At the OFR2 level, MgRh2 [Fd-3m] shows a density of states within about 0.2 eV of the Fermi energy of 1.034 states/eV per atom.

According to DFT-LDA, As2 Cd1 Ge2 [No. 166] has a density of states within about 0.2 eV of the Fermi energy of 0.262 states/eV per atom.

According to DFT-LDA, Cu3 Nb1 [No. 139] (with the lattice vectors of NbAl<sub>3</sub>) has a density of states within about 0.2 eV of the Fermi energy of 1.091 states/eV per atom and an average Fermi velocity of 2.547 10⁵ m/s.

According to SCAN, Al1 Cd4 [No. 71] (with the lattice vectors of Mg<sub>4</sub>Al) has a density of states within about 0.2 eV of the Fermi energy of 0.339 states/eV per atom.

At the MS1 level, Ir3 Pt1 Si4 [No. 123] shows a density of states within about 0.2 eV of the Fermi energy of 0.521 states/eV per atom.

At the vdW-DF-cx level, BaMoN2 [P4/nmm] shows a density of states within about 0.2 eV of the Fermi energy of 0.937 states/eV per atom.

At the DFT (PBEsol) level, B2 VRu [Pm-3m] (-1% biaxial strain in the (111) plane) shows a density of states within about 0.2 eV of the Fermi energy of 1.560 states/eV per atom, an average Fermi velocity of 3.097 10⁵ m/s, an elastic strain energy of 3.466 meV/atom and an average in-plane stress (σ<sub>xx</sub> + σ<sub>yy</sub>)/2 (tensile > 0) of -4.400 GPa.

According to BLYP, C1 Mg1 Ta3 [No. 221] has a density of states within about 0.2 eV of the Fermi energy of 1.036 states/eV per atom.